At the DFT-LDA level, BN (space group P-6m2) shows an energy of formation of -1.51 eV per atom. Experimentally, BN (hexagonal, P63/mmc) has a formation enthalpy of -254.4 kJ/mol (298 K). At the PBEsol+D3 level, a neutral H self-interstitial in rock-salt RbH (space group Fm-3m) (supercell of 32 atoms) shows a net spin moment of the cell of 1 μB and a largest spin moment on one atom of 0.126 μB. According to PW91, a neutral vacancy on the K sublattice in Br3 Cs1 I1 K3 (space group Pm-3m) (supercell of 32 atoms) has a net spin moment of the cell of 0.992 μB and a largest spin moment on one atom of 0.083 μB. According to DFT (PBEsol), Cd2 P1 Sb1 Sr1 (space group P3m1) has a lattice constant a of 4.510 Å, a lattice constant c of 7.483 Å, a density of 5.861 g/cm³, a mean distance to the nearest neighbour of 2.814 Å and a shortest distance between two atoms of 2.716 Å. According to DFT (PBEsol), a neutral vacancy on the Zn sublattice in Cd1 Mg2 Te4 Zn1 (space group P3m1) (supercell of 32 atoms) has a calculated widest gap near the Fermi level of 1.306 eV and a calculated gap between filled and empty levels of 0.000 eV. At the r²SCAN+SOC level, Mo2 Ta1 W1(110) surface (space group Fm-3m) (slab thickness = 9.0 Å) (remark: doubtful) shows a density of states within about 0.2 eV of the Fermi level of 0.640 states/eV per atom. According to DFT (PBEsol), orthorhombic PtSi(010) surface (slab thickness = 5.4 Å) has a density of states within about 0.2 eV of the Fermi level of 0.387 states/eV per atom. At the DFT (PBEsol) level, the (0001) facet of low quartz (SiO2) (slab thickness = 16.3 Å) shows a mean distance to the nearest neighbour of 1.604 Å, a distance between the film's outermost nuclei of 15.43 Å and a shortest distance between two atoms of 1.520 Å. According to DFT (PBE), Cd3 Se1 Te2(11-20) surface (space group P3m1) (slab thickness = 8.9 Å) (remark: doubtful: it includes the strain energy of another functional's geometry) has a surface energy of 0.16 J/m². According to optB86b-vdW, Cd1 Pb1 S1 Se1(11-20) surface (space group R3m) (slab thickness = 4.1 Å) (remark: doubtful: it includes the strain energy of another functional's geometry) has a surface energy of 0.38 J/m². At the PET-OMat-S (machine-learned potential) level, Ag3As (space group P63/mmc) shows an energy of formation of 0.07 eV per atom. According to PBE0@PBE, wurtzite ZnSe (space group P6_3mc) has a calculated widest gap near the Fermi level of 3.081 eV and a calculated gap between filled and empty levels of 3.081 eV. As measured, it has a band gap of 2.8 eV (wurtzite, 0 K, direct). At the HSE06@PBE level, a sheet of Bi2S3 (space group R-3m) (2 layers) shows a calculated smallest direct gap of 1.422 eV. In experiments on Bi2S3 (Pnma), the smallest direct gap is 1.7 eV (electrodeposited film). According to r2SCAN meta-GGA, the (11-20) surface of Ga2AlSb3 (space group P3m1) (8.6 Å film) has an ionization potential of 4.83 eV. At the DFT (PBE) level, Zr-site Na in C5 Ta4 Zr1 (space group R-3m) (site fraction 1/4) shows a density of states within about 0.4 eV of the Fermi level of 0.284 states/eV per atom. At the DFT (PBE) level, Nb-site vanadium in Nb1 Se2 Ta1 Te2 (space group P-6m2) (site fraction 1/4) (remark: doubtful: it includes the strain energy of another functional's geometry) shows a substitution energy of 0.59 eV.